DFT results

Compound, Space group, Theory, Crystallographic density Dx [g/cc], Formation energy with respect to competing phases [meV/atom], E_coh per atom [eV atom⁻¹]
ScMo(PO₄)₃, R3̄, r2SCAN, 2.95, 11, 5.70